Calculated properties

We ran HSE06 on r2SCAN geometries on an O atom (bonded to 3 In and 1 Ga at 1.90 to 2.33 Å) in amorphous phase of In-Ga-Zn-O with 3:1:2 cation stoichiometry (defect-free, melt-quenched sample 5) (remark: such values missed their lab check; a learned potential made the glass) and found that its quadrupole coupling C_Q of ¹⁷O is -2.02 MHz.
When an O atom (bonded to 3 In and 1 Ga; 3.55 Å from the defect) at interstitial H (charge -1; as H on metal; nearest metals In at 1.8 Å, In at 2.3 Å, Zn at 2.4 Å, Zn at 3.0 Å and Zn at 3.1 Å) in amorphous phase of In-Ga-Zn-O with 2:1:1 cation stoichiometry is calculated with DFT (r2SCAN) (remark: such values missed their lab check; a learned potential made the glass; usually not the lowest form at this charge), the quadrupole coupling C_Q of ¹⁷O is 3.13 MHz and the field-gradient asymmetry η is 0.09.
When a Ga dangling bond (backed by three N) with added H near the interface of SiO2 on the polar faces of GaN (0.7 Å from the SiO2/Ga-face GaN(0001) interface (interface 1), on the GaN side) is calculated with hybrid DFT (HSE06) (remark: one site in one model; a lower structure may be missing; not checked against measurements), the binding energy (positive if bound) relative to a free H atom (charge 0 before and after) is 3.34 eV and the binding energy (positive if bound) relative to a free H atom (Fermi level at the CBM of GaN) is 3.34 eV.
We ran ωB97M(2)//PBE0-D3(BJ) on gaseous RuF5 (p = 10 Pa, p(N2) = 100 Pa) (remark: not checked against measurements; a ground state's spin is unsure) and found that its log10 of the equilibrium fraction of formula units that are monomers (100 °C) is -6.7, its log10 of the equilibrium fraction of formula units that are monomers (200 °C) is -3.6, its log10 of the equilibrium fraction of formula units that are monomers (300 °C) is -1.7 and its log10 of the equilibrium fraction of formula units that are monomers (400 °C) is -0.3.
When the second transition state in the aqueous oxidation of the Si-H bond of Si(OSiH3)(SiH3)(OH)-H (a cluster model of silicon with oxygen) by peracetic acid (3 further explicit waters, etchant at 1 mol/L, multistep oxidation; at this point: H-O forms, Si-H breaks, O-O breaks and H transfer) is calculated with ωB97M-V/SMD//B3LYP-D4, the Si-H Wiberg bond order (bond to the leaving group) is 0.59, the intrinsic atomic orbital charge on the central Si is 1.29 e and the intrinsic atomic orbital charge on the leaving H is -0.22 e.
We ran HSE06-D3(BJ)//r2SCAN+rVV10 on the reaction [C2H5S]* + HfCl4 → Cl* + [C2H5S]HfCl3 at a full inhibitor layer of ethanethiol (bound by EtSH + OH* → C2H5S* + H2O; 3.3 per nm²) on non-crystalline HfO2 with 6.7 surface OH groups per square nanometer (surface cell area 1.19 nm²) (remark: not checked against measurements; in the adsorbed product the ligand only bridges to the surface; one patch of a glass that a learned potential made) and found that its reaction energy (from the separated reactants to the adsorbed products) is -1.44 eV.
We ran HSE06 at r2SCAN's lattice on B on Si's site next to Si on N's site in beta-Si3N4 (space group P63/m) (charge +1, C1 symmetry, atom: the defect's B, with 3 N and 1 Si as neighbours) and found that its single-atom (Einstein) wavenumber (stiffest axis, with all other atoms held) is 892 cm-1.
When SiH4/AlN(10-10) with Al–F capping on every top Al and N–H capping on every top N (molecular adsorption, coverage 1.08 nm⁻²) is calculated with ωB97M-V//r2SCAN+rVV10 (remark: not checked against measurements), the adsorption energy (negative if bound) is -0.33 eV.
When interstitial tungsten embedded within a suspended 2H-phase WSe2 monolayer subjected to 2% equibiaxial tension is calculated with hybrid DFT (HSE06) (remark: the same atoms are lower as another defect; such values missed their lab check), the transition level above valence band (+1/0) is 0.53 eV, the transition level below conduction band (+1/0) is 1.26 eV and the transition level relative to the vacuum level (+1/0) is -5.03 eV.
We ran DFT (r2SCAN) on an O atom (of a hydroxyl; neighbours Ga at 1.88 Å (which has 4 O), Ga at 2.12 Å (5 O), In at 2.39 Å (6 O); H at 0.999 Å; 1.0 Å from the defect) at interstitial H (charge +1; as a hydroxyl; nearest metals Ga at 2.3 Å, Ga at 2.3 Å, Ga at 2.5 Å, Ga at 2.9 Å and In at 3.2 Å) in amorphous indium gallium oxide with an atomic In:Ga ratio of 1:1 (remark: such values missed their lab check; a learned potential made the glass; the sign means little, as η is near 1) and found that its quadrupole coupling C_Q of ¹⁷O is -5.02 MHz and its field-gradient asymmetry η is 0.89.
We ran r2SCAN+rVV10 on wurtzite Al0.75Sc0.25N with 12.5% Gd on the cation sublattice (stress-free, Al30Sc12Gd6N48 SQS supercell, one configuration) and found that its effective coordination number of N is 3.6 and its mean bond length of N is 1.962 Å.
We ran DFT (r2SCAN) on an O atom (bonded to 4 Zn; 2.97 Å from the defect) at an O vacancy (charge +2; the missing O was bonded to 1 In, 1 Ga and 2 Zn; nearest metals Ga at 2.4 Å, In at 2.5 Å, Zn at 2.5 Å, Zn at 2.8 Å and Ga at 3.2 Å) in a-InGaZnO4 at a low density of 5.53 g/cm³ (remark: such values missed their lab check; a learned potential made the glass) and found that its quadrupole coupling C_Q of ¹⁷O is 2.93 MHz and its field-gradient asymmetry η is 0.33.
When the gas-phase reaction MoO2Br2 + Si(OH)(CH3)(OSiH3)2 → MoO(OSi(CH3)(OSiH3)2)(OH)Br2 (second reactant: a molecular model of a silanol beside a methyl; surface modeled: a low-k organosilicate) is calculated with r2SCAN-D4//ωB97X-D3(BJ) (remark: not checked against measurements; the new group bends back onto the metal, which a surface may not allow), the reaction enthalpy at 298 K is -30.9 kJ/mol.
We ran HSE06 on r2SCAN geometries on the O atom (of those within 4 Å) whose 1s level changes most at an O vacancy (charge 0) in amorphous indium zinc oxide with an atomic In:Zn ratio of 1:1 (remark: such values missed their lab check; a learned potential made the glass; some sites may ionize in a larger cell; some sites aren't minima in HSE06; some sites include a lasting rearrangement of the glass) and found that its size of the quadrupole coupling C_Q of ¹⁷O (mean over 15 sites) is 2.65 MHz, its size of the quadrupole coupling C_Q of ¹⁷O (lowest of 15 sites) is 1.26 MHz, its size of the quadrupole coupling C_Q of ¹⁷O (highest of 15 sites) is 3.80 MHz, its scatter (1σ) of the size of the quadrupole coupling C_Q of ¹⁷O (over 15 sites) is 0.79 MHz, its size of the quadrupole coupling C_Q of ¹⁷O (mean over the 5 sites where it's bonded to 2 In and 2 Zn) is 2.92 MHz and its size of the quadrupole coupling C_Q of ¹⁷O (mean over the 5 sites where it's bonded to 1 In and 3 Zn) is 2.11 MHz.
We ran CCSD(T)//ωB97X-D3(BJ) on the gas-phase dissociation W(O)H → WH + O (remark: not checked against measurements; some of this molecule's thresholds have a large triples correction) and found that its bond dissociation energy at 0 K is 7.18 eV.
When a surface Ru atom (bonded to 9 Ru, and to N of the adsorbate; 1.2 Å below the adsorbate-free surface's top heavy atom) beside the adsorbed product of the step N2H4 → NHNH2* + H* (N2H4 dissociates at a bond to H) on Ru(0001) surface with a 1/4 ML p(2×2) oxygen adlayer in hcp hollow sites (coverage 0.99 × 10¹⁴ cm⁻²) is calculated with r2SCAN on r2SCAN+rVV10 geometries (remark: the product may have lower forms), the Bader charge of Ru (ground state) is 0.14 e and the Bader charge of Ru (with the core hole, counting its charge) is -0.17 e.
We ran DFT (r2SCAN) on TaN (space group Fm-3m) (in tension along [111], other stresses relaxed) (remark: in r2SCAN the structure is unstable, or nearly so, even before it's strained) and found that its shortest Ta-N distance (among the unstrained crystal's neighbours, at the highest stress) is 2.54 Å and its longest Ta-N distance (among the unstrained crystal's neighbours, at the highest stress) is 2.54 Å.
When the reaction Si-C + NH3 → Si-NH2 + H-C of one molecule with one Si-C bond in amorphous hydrogenated silicon carbonitride (a-SiCN:H) containing 39 at.% hydrogen (Si36N22C28H54 model) (one typical scissile bond of 1.85 Å, first coordination shell of the attacked Si: 1 H, 1 N, 2 C, of the leaving C: 1 H, 3 Si at 106°, 110° and 116° from the bond) is calculated with transition-state theory on r2SCAN+rVV10 (remark: not checked against measurements; the glass is a bond-switching model; other bonds change too; no tunnelling or back reaction), the log10 of the prefactor in s⁻¹ (including the zero-point term, 900 °C) is 12.0.
We ran rev-vdW-DF2//r2SCAN+rVV10 on the reaction HBr(g) → HBr(surface, split or whole) on HBr-modified α-Al2O3(0001) (7.3 molecules/nm² adsorbed on the bare surface) (1.37 nm² supercell) (remark: not checked against measurements; a rebuilt layer, which a real surface needn't reach) and found that its mean reaction energy (from zero up to this coverage) is -1.40 eV and its mean reaction energy (from 5.1 per nm² up to this coverage) is -0.16 eV.
We ran r2SCAN ΔSCF on Ge(Si)–H(i) in 4H-SiC (4H polytype, charge +1, on the Si site with 4 C at 1.89 to 1.90 Å, atom: Si with 4 C at 1.84 to 2.03 Å, 1.8 Å from the defect) (remark: such values missed their lab check; the frozen core may make Si's shifts 10 to 20% too large) and found that its core-level Si 2p binding-energy shift (relative to the same site in the perfect crystal) is 0.95 eV, its core-level Si 2p binding-energy shift (relative to the mean over Si's sites in the perfect crystal) is 0.93 eV, its initial-state part of the Si 2p shift (relative to the same site in the perfect crystal) is 0.99 eV and its final-state (screening) part of the Si 2p shift (relative to the same site in the perfect crystal) is -0.04 eV.
We ran PBEsol + Boltzmann transport with a constant relaxation time on Hf5Si3 (space group P63/mcm) (DFT-r2SCAN optimised crystal structure) (remark: the same calculation in r2SCAN missed its lab check on Hall coefficients for a constant mean free path; the mean Hall coefficient's sign depends on the scattering that is assumed) and found that its ordinary weak-field Hall coefficient at 295 K (negative if electron-like) (field along a) is -0.769 ×10⁻¹⁰ m³/C, its ordinary weak-field Hall coefficient at 295 K (negative if electron-like) (field along c) is 6.43 ×10⁻¹⁰ m³/C and its ordinary weak-field Hall coefficient at 295 K (negative if electron-like) (averaged over directions) is 1.63 ×10⁻¹⁰ m³/C.
When Al on Ga's site next to a vacancy of Ga in wurtzite GaN (space group P63mc) (charge -2, spin 1/2, about C1 symmetry, nucleus: Ga with 4 N at 1.92 to 1.97 Å, 1.92 Å from the atom with the most spin) is calculated with r2SCAN on HSE06 geometries, the quadrupole coupling eQVzz/h of ⁶⁹Ga is 13.8 MHz and the net spin on the atom (in its Voronoi cell) is -0.006 electrons.
When a free-standing (101) film of 6 cation layers cut from rutile (P42/mnm) SnO2 (in-plane lattice relaxed, with areas as cut, bare) is calculated with r2SCAN+rVV10 (remark: the same calculation in HSE06 missed its lab check; the k-mesh can miss a band edge), the ionisation energy (from the bulk band edge, mean of both faces) is 7.81 eV.
When Pd2B (space group Pnnm) is calculated with r2SCAN + SOC + Boltzmann transport (remark: the same calculation in r2SCAN missed its lab check), the electron mean free path at 295 K, as ρλ over the phonon-limited resistivity (along a) is 12.5 nm, the electron mean free path at 295 K, as ρλ over the phonon-limited resistivity (along b) is 9.94 nm, the electron mean free path at 295 K, as ρλ over the phonon-limited resistivity (along c) is 9.68 nm, the current-weighted electron mean free path at 295 K (along a) is 13.5 nm, the current-weighted electron mean free path at 295 K (along b) is 10.9 nm and the current-weighted electron mean free path at 295 K (along c) is 10.8 nm.
We ran DFT (r2SCAN) on a Zn atom (neighbours O at 1.92, 1.92, 2.02 and 2.09 Å; nearest metal Zn at 2.98 Å; 2.65 Å from the defect) at interstitial H (charge +1; as a hydroxyl; nearest metals In at 2.6 Å, Zn at 2.7 Å, In at 2.7 Å, In at 2.7 Å and In at 2.8 Å) in amorphous In-Ga-Zn oxide (In:Ga:Zn = 2:1:2) (remark: such values missed their lab check; a learned potential made the glass) and found that its quadrupole coupling C_Q of ⁶⁷Zn is -26.5 MHz and its field-gradient asymmetry η is 0.81.
We ran RPBE on interstitial O at the Σ5 (210)[001] symmetric tilt grain boundary in L12 Al3Sc (one solute atom per 1.12 nm²) (remark: not checked against measurements) and found that its Rice-Wang change in the work of separation per solute atom (negative if embrittling) (solute at its most stable site on either fracture surface) is -0.86 eV.
We ran r2SCAN+rVV10 on monoclinic (P21/c) ZrO2 with uncompensated vacancies on 1.56% of the O sites (stress-free, Zr32O63 cell) (remark: not checked against measurements) and found that its mean static permittivity (at fixed strain) is 19.9, its mean optical permittivity is 5.09, its lowest principal static permittivity (at fixed strain) is 16.0, its middle principal static permittivity (at fixed strain) is 20.9 and its highest principal static permittivity (at fixed strain) is 22.7.
When (110) cleavage through a layer of interstitial H in Mo (space group Im-3m) (3.56 H atoms/nm² (1 per 4 primitive surface cells), charge-neutral supercell, cleaved between atomic layers 2.23 Å apart) is calculated with DFT (r2SCAN) (remark: not checked against measurements), the relaxed work of separation (both faces together) is 5.26 J/m².
When [Ru(NO3)(H2O)5]⁺(aq) = [Ru(NO3)(OH)(H2O)4](aq) + H⁺(aq) (ligand, in any protonation state: nitrate) is calculated with LC-ωPBE-D3(BJ)/SMD//B3LYP-D4 with no outer waters and a literature proton hydration energy (remark: the same calculation in ωB97M-V/SMD missed its lab check; the method's mean absolute error on like measurements is 4.1 log units), the pKa at 25 °C is 14.1.
When a substrate-free layer, 1.17 nm thick, parallel to the (010) plane of NiSi (space group Pnma) (slab of 7 atomic layers, ordered O adlayer (3.5 atoms/nm²) on the top surface) is calculated with DFT (r2SCAN), the density of states at the Fermi level (per atom of the conductor) is 0.334 states/(eV atom).
We ran HSE06 (partly with r2SCAN force constants) + T-matrix and Boltzmann transport on I on Si's site in diamond cubic Si (space group Fd-3m) (charge +1, no free-carrier scattering, 1e20 defects/cm³) (remark: the same calculation in r2SCAN missed its lab check on dopants that give free carriers; rough, as its electronic state depends on the k-points) and found that its lattice thermal conductivity at 300 K (free paths limited by boundaries to 20 nm) is 12.7 W/(m K), its lattice thermal conductivity at 300 K (free paths limited by boundaries to 100 nm) is 22.3 W/(m K) and its lattice thermal conductivity at 300 K (free paths limited by boundaries to 1000 nm) is 30.8 W/(m K).
When an O vacancy (charge +1; the missing O was bonded to 1 In and 2 Ga; nearest metals Ga at 1.8 Å, Ga at 2.0 Å, In at 3.1 Å, Ga at 3.2 Å and Zn at 3.3 Å) in amorphous In-Ga-Zn oxide (In:Ga:Zn = 1:4:1) is calculated with DFT (r2SCAN) (remark: not checked against measurements; a learned potential made the glass; this form is never the stable one in HSE06), the standard deviation of the whole ESR pattern from In, Ga and H hyperfine splittings is 110.7 mT, the standard deviation of the whole ESR pattern from In, Ga and H hyperfine splittings (without the nucleus that adds most) is 9.1 mT and the participation ratio of the spin (as a share of a cell of about 170 atoms) is 0.028.